La2SnS5 (Pbam, orthorhombic) by r2SCAN+rVV10 → electron effective mass for density of states calculations 0.19 m_e, minimum directional electron effective mass 0.19 m_e, heaviest principal electron mass 0.21 m_e, energy of the next band above the CBM at the same k-point, relative to the CBM 0.92 eV, hole DOS mass 1.21 m_e, minimum eigenvalue of the hole effective-mass tensor 0.48 m_e
PdCu2H2 (P-3m1, trigonal) by DFT (r2SCAN) → ρ 8.85 g/cm3, ΔE vs. competing phases 150 meV per atom, total DOS at the Fermi energy 0.22 per eV per atom
CsUO3Cl (P21/m, monoclinic) by Boltzmann equation in r2SCAN → average κL at 300 K (BTE, r2SCAN) 1.05 W/m-K
strontium disulfide (SrS2) (I4/mcm, tetragonal) by r2SCAN+D3 → ρ 3.56 g/cm3, ΔE vs. competing phases 5 meV per atom
kesterite-type Cu2HgGeS4 by DFT (r2SCAN) → E_form -0.36 eV atom⁻¹
HfBeAs2 (P3m1) by hybrid DFT (HSE06) → theoretical electronic band gap 0.00 eV
lizardite-2H1 (Mg3Si2O5(OH)4) by r2SCAN+rVV10 → ρ 2.62 g/cm3, ΔE vs. competing phases -6 meV per atom, cohesive energy 5.24 eV atom⁻¹ [measured: density 2560 kg/m³ (antigorite)]
BaPtH6 (R-3m, rhombohedral) by r2SCAN+rVV10 → ρ 5.93 g/cm3, ΔE vs. competing phases 77 meV per atom, cohesive energy 3.27 eV atom⁻¹
LiAg3 (I4/mmm) by DFT (PBEsol) → electrical resistivity of a square nanowire 8 nm wide at 300 K 13.1 μΩ·cm
BaPd2As2 (P4/mmm, tetragonal) by DFT (r2SCAN) → r2SCAN resistivity of a square wire of width 8 nm at 300 K 37.3 μΩ·cm
SrSn3As4 (R-3m) by r2SCAN+rVV10 → volume per atom 24.8 A^3/atom
LiCaH3 (Pm-3m) by evGW0 from PBE → minimum direct band gap (evGW0) 5.13 eV
In3AsS3 (Amm2, orthorhombic) by hybrid DFT (HSE06) → theoretical electronic band gap 1.51 eV
SrTe2O6 (P3) by DFT (r2SCAN) → E_form -1.59 eV atom⁻¹
Zr2Cu2Cd (P4/mbm) by DFT (r2SCAN) → net magnetization 0.00 μB/atom
YCuSi (P63/mmc, hexagonal) by DFT (LDA) → E_form -0.73 eV atom⁻¹
tetragonal lanthanum dicarbide by DFT (r2SCAN) → electrical resistivity due to phonon scattering at 300 K in the direction of highest conductivity, calculated with r²SCAN 11.63 μΩ·cm, r2SCAN electrical resistivity anisotropy ratio (max/min) 1.74, ρph(77 K) from Ziman's formula with r2SCAN 2.25 μΩ·cm, temperature coefficient of the phonon-limited resistivity at 300 K in r2SCAN 0.391 % per K, Drude momentum relaxation time at T = 300 K calculated with r²SCAN 9.2 fs, plasma energy ħω_p (r2SCAN) 5.73 eV
full-Heusler LiIrGa2 by linear response in PBEsol, with spin-orbit coupling → e-ph coupling parameter in the presence of spin-orbit interaction 0.80
Ba2CaLaSb3 (P213) by r2SCAN+rVV10 → theoretical electronic band gap 0.98 eV
sodium persulfate (Na2S2O8) (P-1, triclinic) by DFT (r2SCAN) → ρ 2.58 g/cm3, ΔE vs. competing phases 74 meV per atom, cohesive energy 4.10 eV atom⁻¹ [measured: density 2.4 g/cm³ (298 K)]
Cs2SrTa2O7 (R-3m, rhombohedral) by DFT (r2SCAN) → CBM effective mass 0.59 m_e
SnNb2S4 (R-3m, rhombohedral) by DFT (r2SCAN) → E_form -1.08 eV atom⁻¹
BaHg3Te (P4/nmm) by DFT (r2SCAN) → volume per atom 37.0 A^3/atom
AgH2F3 (Immm) by r2SCAN+D4 → electron effective mass for density of states calculations 0.59 m_e, minimum energy separation to the next conduction band for states near the CBM 5.00 eV, minimum directional electron effective mass 0.57 m_e, heaviest principal electron mass 0.61 m_e, energy of the next band above the CBM at the same k-point, relative to the CBM 5.00 eV, hole DOS mass 8.21 m_e